First-principles data

Calculations on a neutral vacant Mo site (VMo) (site 4 of 4) in TiNbMo₆ (Amm2, orthorhombic) (32-atom supercell, elemental reference states) with r²SCAN yield a formation energy of 3.34 eV.

Calculations on neutral N in an interstitial position (Nᵢ) in Ca₃LaSn₁₂ (P4/mmm, tetragonal) (32-atom supercell, elemental reference states) with r2SCAN+rVV10 (remark: doubtful: it includes the strain energy of another functional's geometry) yield a formation energy of 0.74 eV.

Calculations on a neutral vacant S site (VS) in shandite Co₃Sn₂S₂ (28-atom supercell, elemental reference states) with WC (remark: doubtful: it includes the strain energy of another functional's geometry) yield a formation energy of 3.07 eV.

With rev-vdW-DF2, we obtain for a neutral Hf vacancy in HfIr3B4 (P-3) (48-atom cell, from the pure elements) (remark: doubtful: it includes the strain energy of another functional's geometry) a formation energy of 2.96 eV.